DFT results

r2SCAN predicts that Bi2CrSbS6 (P21/m, #11) has a formation energy of -0.54 eV/atom.

r2SCAN predicts that Sc4In2O9 (P-3c1, #165) has a volume of 12.1 Å³/atom.